Computed values

## Co6PdNi (P3m1)
r2SCAN+rVV10 results
magnetization M: 1.5 μ_B/atom

## AgGeAsO₅ (No. 15), neutral antisite As on the Ge sublattice, 32-atom supercell, referenced to the pure elements
DFT-PBEsol results
formation energy: 2.3 eV

## wurtzite MgTe, Rh at the Mg position, substituted fraction x = 1/18
DSH results
calculated width of the largest electronic gap close to E_F: 2.861 eV
calculated HOMO-LUMO energy gap ΔE_HL: 2.861 eV
total spin magnetic moment of the cell: 3 μ_B
maximum spin magnetic moment on a single atom: 2.040 μ_B
observed: undoped MgTe (β, wurtzite, P63mc): band gap = 3.49 eV (direct)

## Ga₂Al₂B₃P₇ (No. 8), neutral B vacancy (site 1 of 3), 42-atom simulation cell
DFT-r2SCAN results
avg. 1NN radial relaxation around the defect (+ outward, − inward): 0.219 Å
maximum displacement of a host atom from its unrelaxed position: 0.320 Å

## TiTa₂W₃ (No. 123), Mo at the Ta position, substituted fraction x = 1/8
DFT-HSE06 results
ΔE_sub: -0.1 eV

## Au₅Cu₃Sn₈ (No. 156), neutral interstitial Au, 48-atom simulation cell
rev-vdW-DF2 results
density of states within about 0.4 eV of the Fermi energy: 0.343 states/eV per atom

## CdAt₃ (No. 5), neutral At vacancy (site 2 of 4), cadmium-rich, 32 atoms/cell
DFT-r2SCAN results
formation energy: 0.5 eV

## Sr₄TeS₃ (No. 221)
DFT-PBEsol results
orientationally averaged effective hole mass (harmonic average): 0.402 m_e
Hill shear modulus: 29.95 GPa
polycrystalline Young's modulus (Hill): 74.01 GPa
highest phonon frequency at q = 0 for the cell used in the calculation: 194.6 1/cm
mixing energy relative to SrTe and SrS in the Fm3̄m structure: 84.31 meV per atom
ν_VRH: 0.235

## Pb₃Sn₂SeTe₄(110) surface (No. 139), 12.6 Å thick film
r2SCAN+rVV10 results
CBM depth below vacuum: 3.6 eV

## LiCa₂NSe (No. 123), O at the N position, substituted fraction x = 1/8
DFT-HSE06 results
ΔE_sub: -2.9 eV

## Pd2SeS3 (P21), (100) surface, 11.5 Å film
DFT-PBEsol results
density of states within about 0.2 eV of the Fermi energy: 0.303 states/eV per atom

## LaTa₂N₄ (No. 63), Y at the La position, substituted fraction x = 1/6
BEEF-vdW results
remark: doubtful: it includes the strain energy of another functional's geometry
ΔE_sub: -0.4 eV

## ScPt2Zn (P63/mmc)
HSEsol results
density of states within about 0.4 eV of the Fermi energy: 0.336 states/eV per atom

## Au₂Ag₆Sb, (010) surface slab, ~13 Å thick, indexed on the ordered crystal's axes
DFT-r2SCAN results
density of states within about 0.2 eV of the Fermi energy: 0.321 states/eV per atom

## Hf₃Zr₂C₂N₃ (No. 12), Ti at the Hf position (next to 3 C and 3 N), substituted fraction x = 1/9
HSE03 results
density of states within about 0.4 eV of the Fermi energy: 0.199 states/eV per atom

## Hf6NiSe2 (P31m), neutral Hf vacancy (11-fold site), 27-atom cell
HSEsol results
density of states within about 0.4 eV of the Fermi energy: 0.475 states/eV per atom

## V2FePt6 (P-62m), (10-10) surface, 6.4 Å film
DFT-PBEsol results
remark: not the ground state
specific surface energy: 2.4 J/m²

## MgLa₂GeO₆ (No. 148), W at the La position, substituted fraction x = 1/6
DFT-PBEsol results
lattice parameter along the a axis: 5.488 Å
c-axis lattice parameter: 13.33 Å
mean dopant–neighbour distance over the 3 closest atoms: 2.151 Å
relative change in mean atomic volume: -0.235 %

## P4Se3S3 (P21)
PBEsol+D3 results
remark: doubtful: it includes the strain energy of another functional's geometry
formation enthalpy: -0.1 eV per atom

## Pd5Ag (Cmmm)
DFT-r2SCAN results
V/N: 15 A^3/atom

## Hg3Se2Te (Cc), Sb substituting for Te, 1 in 6
DFT-r2SCAN results
ΔE_sub: 1.1 eV

## Hf₂ZrRu₃Co₃Al₃ (No. 44)
r2SCAN+rVV10 results
formation enthalpy: -0.7 eV per atom

## Ti6Sn2O (Fm-3m), (111) surface, 14.3 Å film
SevenNet-l3i5 (machine-learned potential) results
specific surface energy: 1.2 J/m²

## Y₃Zn (No. 65)
DFT-PBEsol results
incompressibility: 49 GPa